{"formula": "CaAl2O4 (calcium monoaluminate)", "sg": "P21", "case": "(10-1)-oriented surface", "xc": "the study of adsorption in HSE06+D4 (starting from r2SCAN's structures)", "HSE06-D4 adsorption energy of NH3 [eV]": -1.35}
{"formula": "InNbO4 (indium orthoniobate)", "sg": "P2/c", "case": "(010)-oriented surface, slab: large", "xc": "the study of adsorption in HSE06+D4 (starting from r2SCAN's structures)", "HSE06-D4 adsorption energy of NH3 [eV]": -1.25}